Compound & Space group & Theory & Remark & Highest zone-center phonon frequency [cm-1] \\
\hline
monoclinic UCaBa$_2$O$_6$ & P2$_1$/c & DFT (r2SCAN) & without LO-TO splitting & 731 \\
Sr3SnS4 & I4/mmm & r2SCAN+rVV10 & has imaginary modes; without LO-TO splitting & 225 \\